crystal  symmetry  system  experimental value  theory  result
S3Cl2  C2  -  -  r2SCAN+rVV10  electric field gradient Vzz at the Cl site 37.56 10²¹ V/m²; chlorine quadrupole asymmetry parameter 0.11; ³⁵Cl NQR frequency 37.18 MHz; CQ(³⁵Cl) 74.21 MHz
CaTiO₃ (calcium titanate)  R3c  -  -  r2SCAN, harmonic  r2SCAN-calculated lowest optical vibrational frequency at Γ (minus sign for imaginary modes) 107 cm^-1; ω_max(Γ) (r2SCAN, no LO-TO splitting) 831 cm^-1; r2SCAN frequency of the softest cell-doubling mode (imaginary shown as negative) 103 cm^-1; frequency of the leading phonon instability in r²SCAN (negative, 0 if no mode is unstable) 0 cm^-1; upper limit of the r2SCAN phonon spectrum 831 cm^-1; r²SCAN mean phonon frequency 352 cm^-1
YRhH₄  Cmcm  -  -  r²SCAN  heat of formation -0.59 eV per atom
Tc₂FeGe  Fm-3m  -  -  PBE  maximum atomic magnetic moment μ_max 2.39 μB; Js 0.00 T; unsigned degree of spin polarisation at EF 0.0 %; energy by which FM order is favored over the best competing order -20 meV per magnetic atom
Mg₂Ga₅  I4/mmm  -  -  r²SCAN  mean atomic volume 18.5 Å^3/atom
Lu₂O₂(CO₃) (lutetium oxycarbonate)  Cmcm  -  -  r²SCAN  heat of formation -3.00 eV per atom
RhReAs₂Te₂  P2₁2₁2  -  -  r2SCAN+rVV10  static εr 32.1
H2Si2O3  Fdd2  -  -  r2SCAN, static, by perturbation theory  powder-averaged static SHG coefficient 0.63 pm/V; static SHG d_max (parallel polarizations) 0.80 pm/V
SrZnGeO₄  I-4  -  -  HSE06  calculated VBM–CBM gap 4.77 eV
CaYNiH₅  I4mm  -  -  r²SCAN  ρ 4.04 g/cm³; energy relative to competing phases 36 meV atom⁻¹; cohesive energy (E_coh) 3.40 eV per atom; density of states at the Fermi energy 0.10 per eV per atom
cubic perovskite cesium calcium chloride  -  -  refractive index 1.603 (at 589 nm)  r2SCAN, of the electrons alone, at long wavelengths  optical refractive index 1.622; birefringence magnitude 0.000
SnO (tin monoxide)  Cmce  -  -  r2SCAN+rVV10, averaged at 300 K  average effective mass of holes 0.80 m₀
Dy2Ge2O7  P21/c  -  -  r²SCAN  bulk modulus B0 123 GPa
LaIr2B2C  I4/mmm  -  -  time-dependent LDA  energy loss at the strongest EEL peak by time-dependent density functional theory 29.6 eV
Na2TiS3  Imm2  -  -  r2SCAN+rVV10  calculated VBM–CBM gap 1.63 eV
Na₂HgTiO₄  P2/c  temperature: 300  -  r²SCAN  4-phonon to total scattering rate ratio for heat-carrying modes (phonon BTE, r2SCAN, 300 K) 7 %; κ-weighted median phonon MFP (r2SCAN, BTE, 300 K) 19.6 nm